DFT results

* clean (0001) face of Al2O3 in the alpha phase, surface Al atom (bonded to 3 O, and to O of the adsorbate; 0.4 Å above the adsorbate-free surface's top heavy atom) beside reacted CF3COOH (split into C2F3O2 (on Al) and H (on O)), areal coverage of 0.73 per square nanometer: PBEsol ΔSCF on r2SCAN+rVV10 geometries (remark: its lab check passed, but had no case like this; its calibration, in a metal, may not carry over; other products may be lower) Al 2p3/2 core-level binding energy (CLBE, from the surface's pre-adsorption vacuum level, aligned to one measured peak) 78.42 eV
* bare, unpassivated (110) RuAl, surface Al atom (bonded to 6 Ru and Al, and to O of the adsorbate; 0.1 Å above the adsorbate-free surface's top heavy atom; one of 2 alike) beside reacted O2 (split into 2 × O (on Al and Ru)), areal coverage of 1.00 per square nanometer: RPBE ΔSCF on r2SCAN+rVV10 geometries (remark: its lab check passed, but had no case like this; its calibration, in a metal, may not carry over; other products may be lower) Al 2p3/2 core-level binding energy (CLBE, Fermi-level reference, aligned to one measured peak) 72.19 eV